[harmonic transition-state theory on RPBE//rev-vdW-DF2] elementary step Mo(NH2)(CO)3* → Mo(NH)(CO)3* + H* on β-Mo2N(001) (Mo/N termination): log10(k1/s⁻¹), forward step, T = 200 °C = 2.0, log10(k1/s⁻¹), forward step, T = 300 °C = 4.0, log10(k1/s⁻¹), forward step, T = 400 °C = 5.4, lg(k_rev/s⁻¹) at 300 °C, site-normalised, unit coverages = 2.4
[transition-state theory on r2SCAN+rVV10] bare Ru(0001), reaction Ru(cymene)(chd) → Ru(cymene)* + chd* (Ru(cymene)(chd) = (1,3-cyclohexadiene)(p-cymene)ruthenium) at a full inhibitor layer of acetic acid (bound by AcOH → C2H3O2* + ½ H2; 7.6 per nm²), 1.57 nm² cell, gas at 10 Pa (remark: not checked against measurements; a surface atom is drawn up, over an unknown barrier; from a constrained structure, not a true saddle; the final products' energy is unknown; the inhibitors move aside, over an unknown barrier; with estimated vibrations): log10 of net reaction events per site per second at 150 °C, disregarding competing reactions = -79.4, log10 of net reaction events per site per second at 250 °C, disregarding competing reactions = -64.8, log10 of net reaction events per site per second at 350 °C, disregarding competing reactions = -54.8
[B3LYP-D4/C-PCM] second transition state in the aqueous cleavage of the Si-Cl bond of SiCl2(OH)-Cl by HF, 3 further explicit waters, etchant at 1 mol/L, associative path; at this point: Si-Cl breaks: distance between the central Si and the leaving Cl = 2.609 Å, magnitude of the imaginary vibrational frequency = 99 1/cm
[ωB97M-V/SMD//B3LYP-D4] aqueous cleavage of the Si-N bond of Si(NH2)3-NHSiH3 (a cluster model of silicon nitride) by NH2OH (by its O), 3 further explicit waters, etchant at 1 mol/L, associative path (remark: this method missed its lab check; ωB97M-V's Si-N barriers are far below those from measured etch rates): ΔG‡ at 25 °C (maximum rise in G from the reactants or any prior minimum) = 71.0 kJ mol⁻¹, per-bond log10 TST rate (rate in s⁻¹) for 1 M etchant at T = 25 °C = 0.4, dilute-limit log k at 25 °C (k = second-order Eyring rate constant per bond in M⁻¹ s⁻¹) = 0.4
[RPBE//rev-vdW-DF2] reaction NbCp2* + H* → Nb(Cp)* + CpH* on Si-terminated NbSi2(10-12) (remark: a lower path, on which other bonds change too, may exist; the barrier may be far too high, as the path may not begin at the reactant's lowest pose; only an estimate, as no saddle converged): barrier height from the separately adsorbed reactants = 1.17 eV
[transition-state theory on optB88-vdW//r2SCAN+rVV10] bare W(110) surface, reaction Ru(tmm)(CO)3 → Ru(tmm)(CO)3* (between the inhibitors; Ru(tmm)(CO)3 = tricarbonyl(trimethylenemethane)ruthenium) at a full inhibitor layer of butanal (bound by butanal → C4H7O* + ½ H2; 4.0 per nm²), less one molecule per cell,, 1.48 nm² cell, gas at 10 Pa (remark: not checked against measurements; from a constrained structure, not a true saddle; the inhibitors move aside, over an unknown barrier; the top may be a constrained point on the way into the layer; with estimated vibrations): log10 of the first-order rate constant for reaction of the adsorbed species, in s⁻¹, at 250 °C = -2.0
[HSE06 at r2SCAN's lattice] wurtzite GaN in P6_3mc, boron-for-gallium substitution (B_Ga), charge 0, C3v symmetry, local vibrational mode: the 3rd highest of 4, 2-fold degenerate, in a phonon gap (remark: its lab check passed, but had no case like this): harmonic wavenumber = 456 1/cm
[RPBE-D3//r2SCAN+rVV10] RuCp2 adsorbed on amorphous SiO2 with 2.1 OSiMe3 and 2.1 OH per nm², coverage 0.69 per nm², intact (remark: not checked against measurements; distant slab atoms move, so it may depend on the cell's size; one small patch, and a learned potential made the glass; the surface is metastable, as it has a lower form): ΔE_ads (negative means binding) = -0.77 eV
[PBE0-D3(BJ)] the gas-phase reaction WCl5(NCMe) → WCl5 + MeCN, NCMe: acetonitrile (remark: this method missed its lab check; spin-orbit coupling is treated only roughly): enthalpy of bond dissociation at 298 K = 77.1 kJ mol⁻¹, reaction entropy at 298 K and 1 bar = 132 J/(mol K)
[optB88-vdW//rev-vdW-DF2] the reaction CH3CHCH2* → CH2CHCH2* + H* on Ni(111) (remark: not checked against measurements): ΔEr (each adsorbed species calculated separately) = -0.12 eV
[harmonic transition-state theory on rev-vdW-DF2] CH_ads + O_ads → OH_ads + C_ads on the (111) surface of molybdenum (remark: this method missed its lab check on barriers): lg(kf/s⁻¹) at 200 °C, site-normalised, unit coverages = 4.6, lg(kf/s⁻¹) at 300 °C, site-normalised, unit coverages = 6.1, lg(kf/s⁻¹) at 400 °C, site-normalised, unit coverages = 7.1, lg(k_rev/s⁻¹) at 300 °C, site-normalised, unit coverages = 11.7
[r2SCAN with spin–orbit coupling + Boltzmann transport with a constant mean free path] GaPdY in Pnma, r2SCAN structure, axes b < a < c (remark: the same calculation in r2SCAN missed its lab check): apparent Hall density at T = 295 K based on the magnitude of the average RH = 5.77 ×10²² cm⁻³, Hall mobility per nm of mean free path at 295 K = 0.671 cm²/Vs
[ωB97M-V//ωB97X-D3(BJ)] gaseous AsCl2(OtBu), name: (tert-butoxy)dichloroarsine: Cl 3p AO contribution to the ionized MO (vertical ionization) = 47 %, As 4p AO contribution to the ionized MO (vertical ionization) = 20 %, As 4s AO contribution to the ionized MO (vertical ionization) = 14 %, O 2p AO contribution to the ionized MO (vertical ionization) = 10 %, C 2p AO contribution to the ionized MO (vertical ionization) = 6 %, rms radius of the hole orbital for vertical ionization = 2.2 Å
[r2SCAN+rVV10] a free-standing (10-10) film of 6 cation layers cut from wurtzite (P63mc) AlN, at +2% biaxial strain, bare (remark: not checked against measurements): effective co-ordination number of cation layer 1, counting inwards from each face and averaging the two = 3.4, effective co-ordination number of cation layer 2, counting inwards from each face and averaging the two = 4.0, effective co-ordination number of cation layer 3, counting inwards from each face and averaging the two = 4.0
[HSE06] SiO2 on Si(111) (model 2), Si atom (bonded to 1 H at 1.49 Å and 3 Si at 2.35 to 2.36 Å; 1.6 Å into the Si from the interface) in a stack (remark: one small model of the interface): silicon partial atomic charge (IAO scheme, ground state) = 0.11 e
[PBEsol + Boltzmann transport with a constant mean free path] beta-W-type InNb3, r2SCAN structure (remark: not checked against measurements; the lattice has imaginary phonons at 295 K in one or more functionals): orbital MR (B ⊥ I, Bλ = 100 T nm, three-axis average) = 3.0 %, orbital MR (B ⊥ I, Bλ = 1000 T nm, three-axis average) = 69 %, orbital Δρ/ρ (B ∥ I, three-axis average, Bℓ = 100 T nm) = 1.0 %, orbital Δρ/ρ (B ∥ I, three-axis average, Bℓ = 1000 T nm) = 11 %
[rev-vdW-DF2 with HSE06 band edges] zinc-blende BP, germanium-for-boron substitution (Ge_B), with the pure elements as reservoirs (remark: not checked against measurements): formation energy with the Fermi level at midgap = 2.86 eV, favored charge state for the Fermi level at the gap center = 1 e
[r2SCAN+rVV10//rev-vdW-DF2] atomic H adsorbed on Al-terminated θ-CuAl2(001) precovered with 2.7 (Cp) per nm², 1.83 nm² cell (remark: the same calculation in rev-vdW-DF2 missed its lab check on clean surfaces): reaction energy of formation from gaseous H2 = -0.15 eV
[binary-encounter-Bethe (BEB) theory on Hartree-Fock orbitals with an ωB97M-V threshold] gaseous MnOF, name: fluorooxomanganese (remark: not checked against measurements; its ionization threshold is unsure; Hartree-Fock's electronic state may differ from DFT's; spin-contaminated): total electron-impact ionization cross section at 100 eV = 5.37 Å², total electron-impact ionization cross section at 200 eV = 4.95 Å², total electron-impact ionization cross section at 500 eV = 3.32 Å², total electron-impact ionization cross section at 1000 eV = 2.14 Å²
[r2SCAN+rVV10] Pca2_1 Hf0.5Zr0.5O2 (101) slab in vacuum (4 cation layers), polar axis c, Hf and Zr in alternate planes, 1×2 cell, with 1 × (O²⁻ added on the positive face and O²⁻ taken off on the negative face) per 74 Å² cell (remark: not checked against measurements; it may have no barrier to the lower form; only metastable): average bond length d_avg of O coordinated to 2 metal atoms at the surface with negative polarization charge = 2.03 Å, average partial charge (Bader) of O with cation coordination number 2 at the negative polar surface = -1.27 e, average bond length d_avg of O coordinated to 3 metal atoms at the surface with negative polarization charge = 2.12 Å, average partial charge (Bader) of O with cation coordination number 3 at the negative polar surface = -1.31 e
[scalar-relativistic r2SCAN] isolated Nb⁰–Pd⁰ atom pair, lowest electronic state found, the interaction energy over the bare nuclei's repulsion (remark: not checked against measurements): interatomic screening function at 1.3 Å separation = 0.00208, interatomic screening function at 1.4 Å separation = 0.00132, interatomic screening function at 1.5 Å separation = 0.000802, interatomic screening function at 1.6 Å separation = 0.000448, interatomic screening function at 1.8 Å separation = 4.53e-05, interatomic screening function at 2 Å separation = -0.000138
[transition-state theory on HSE06-D3(BJ)//r2SCAN+rVV10] amorphous Si3N4 with 4.3 NH2 and 4.3 NH per nm², reaction N-H* + MoCp2H2 → N-MoH2(C5H5)* + CpH (MoCp2H2 = bis(cyclopentadienyl)dihydridomolybdenum) at a full inhibitor layer of acetylacetone (enol) (bound by Hacac + NH2* → C5H7O2* + NH3; 3.4 per nm²), less one molecule per cell,, 1.16 nm² cell, gas at 10 Pa (remark: not checked against measurements; a spectator ligand has slipped on or left its metal; its edge-sharing tetrahedra may be unusually reactive; one patch of a glass that a learned potential made; the slab has a lower form; with estimated vibrations): Arrhenius activation energy of the reaction from the adsorbed state at 250 °C = 3.52 eV, log10 of the first-order rate constant for reaction of the adsorbed species, in s⁻¹, at 250 °C = -22.4, base-10 logarithm of the reverse rate coefficient in s⁻¹ at 250 °C = 12.4, log10 of the reactive sticking coefficient at 250 °C = -33.1
[transition-state theory on optB88-vdW//r2SCAN+rVV10] bare TiN(100) surface, reaction Ru(tmm)(CO)3 → Ru(tmm)(CO)2* + CO* (Ru(tmm)(CO)3 = tricarbonyl(trimethylenemethane)ruthenium) at a full inhibitor layer of CF3COOH (bound by CF3COOH → C2O2F3* + ½ H2; 5.6 per nm²), 1.78 nm² cell, gas at 10 Pa (remark: not checked against measurements; from a constrained structure, not a true saddle; its electronic state is in doubt; with estimated vibrations): Arrhenius activation energy of the reaction from the adsorbed state at 250 °C = 5.66 eV, log10 of the first-order rate constant for reaction of the adsorbed species, in s⁻¹, at 250 °C = -43.2
[RPBE//rev-vdW-DF2] C–H scission of CpH* to (Cp)* and H* over the CoSi2(110) facet terminated by cobalt and silicon: energy barrier for the surface reaction from the adsorbed initial state = 1.11 eV, TS energy vs. gas-phase reactant = 0.70 eV